crystal	space group	system	functional	remark	result
Al2Ga2P3As	Amm2, #38	superlattice period 1 + 1	mBJ	-	hole mass (harmonic mean over directions) 0.318 m_e
BaSrF4	P4/mmm, #123	superlattice period 1 + 1	DFT-PBE	-	mean electron effective mass 0.54 electron masses
GeBrI	-	two-dimensional structure, bilayer, 180° twist, I on top of Ge	DFT-PBE	doubtful	ionization potential 6.42 eV
Ge2P2Te	-	two-dimensional structure, parallel-stacked bilayer, P on top of Ge	PBE+D3(BJ)	-	lattice constant a 3.597 Å; mean distance to the nearest neighbour 2.427 Å; height between the outermost atoms 18.21 Å; spacing of the two layers' centres 10.48 Å
GeBiSbTe4	-	two-dimensional structure, bilayer, 0° twist, Te atop Te	DFT (LDA)	doubtful	work function 5.39 eV
NiAuMg2	P4/mmm, #123	-	MACE-MPA-0 (machine-learned potential)	-	shear modulus (Hill average) 31.31 GPa; Young's modulus (Hill average) 83.25 GPa; elastic constant C11 135.7 GPa; elastic constant C12 27.66 GPa; elastic constant C13 76.82 GPa; elastic constant C33 100.9 GPa
B2TaNbO8	I-4m2, #119	superlattice period 1 + 1	DFT-PBEsol	-	volume 8.8 Å³ per atom
alpha-BeCl2	Ibam, #72	-	PBE+D3(BJ)	-	hole mass (harmonic mean over directions) 3.103 m_e
ZrNbN2	C2/m, #12	-	PET-OMAD-S (machine-learned potential)	-	bulk modulus 262 GPa
Sb2SeTe2	-	two-dimensional structure, parallel-stacked bilayer, Se on top of Te	HSE06@PBE	-	theoretical smallest direct gap 0.741 eV
LaPt2GeSi	P4/nmm, #129	-	optB88-vdW	doubtful: it includes the strain energy of another functional's geometry	formation energy -0.97 eV per atom
BaSrO4	Amm2, #38	superlattice period 1 + 1	SevenNet-0 (machine-learned potential)	-	shear modulus (Hill average) 10.74 GPa; Young's modulus (Hill average) 30.05 GPa; highest zone-centre vibration of the computed cell 822.1 cm⁻¹; Poisson's ratio (Hill average) 0.398; longitudinal speed of sound in a polycrystal 3.994 km/s; transverse speed of sound in a polycrystal 1.642 km/s
WSe2	-	two-dimensional structure, double layer, interlayer rotation 180°, Se–Se eclipsed across the interface	HSE06@PBE	-	electron affinity 3.30 eV
BaAuBi	P63/mmc, #194	-	DFT-PBE	-	shear modulus (Hill average) 21.13 GPa; Young's modulus (Hill average) 53.69 GPa; elastic constant C11 88.22 GPa; elastic constant C12 42.41 GPa; elastic constant C13 17.23 GPa; elastic constant C33 47.95 GPa
SnPbCSi	Pmm2, #25	superlattice period 1 + 1	DFT-r2SCAN	-	volume 22.7 Å³ per atom
Fe2Ni2Co	P4/m	1 + 1 superlattice	DFT-PBEsol	-	density 8.943 g/cm³; mean distance to the nearest neighbour 2.455 Å; lattice constant a 5.537 Å; lattice constant c 3.488 Å; mean distance from Fe to its 8 nearest neighbours 2.468 Å; mean distance from Ni to its 8 nearest neighbours 2.458 Å
NaAgCl2	Pmmm, #47	superlattice period 3 + 3	DFT-PBEsol	-	bulk modulus 37 GPa
CoCl2	-	sheet, two layers, parallel, Cl over Cl	rev-vdW-DF2	-	net magnetic moment 1.00 μB per atom
ZrVRe	Imma, #74	-	DFT-PBEsol	-	volume 16.5 Å³ per atom
AlGaNP	Pc, #7	superlattice period 2 + 2	PET-MAD-S 1.6 (machine-learned potential)	-	formation energy -0.56 eV per atom
InSe	-	two-dimensional structure, two stacked monolayers, same orientation, selenium over hollow sites	PBE+D4	-	ionization potential 5.62 eV
NaAgO	P4/nmm, #129	superlattice period 1 + 1	DFT-r2SCAN	-	formation energy -0.69 eV per atom
Pd2PbGe	Pmn21	-	PET-OMat-S (machine-learned potential)	-	elastic Debye temperature 199.6 K
BSb	-	sheet, two layers, turned 180°, Sb over a hollow	rev-vdW-DF2	-	lattice constant a 3.668 Å; mean distance to the nearest neighbour 2.025 Å; height between the outermost atoms 3.441 Å; spacing of the two layers' centres 2.608 Å